Crystal, Symmetry, Theory, Result
NaTlPtO4, "Imma, #74", r²SCAN, average QTAIM atomic volume of Na 9.6 Å^3; average QTAIM atomic volume of Tl 17.6 Å^3; average QTAIM atomic volume of Pt 13.0 Å^3; average QTAIM atomic volume of O 14.5 Å^3
Ni3Pt2Au, "P4/mmm, #123", r²SCAN, average QTAIM atomic volume of Ni 10.2 Å^3; average QTAIM atomic volume of Pt 16.5 Å^3; average QTAIM atomic volume of Au 17.1 Å^3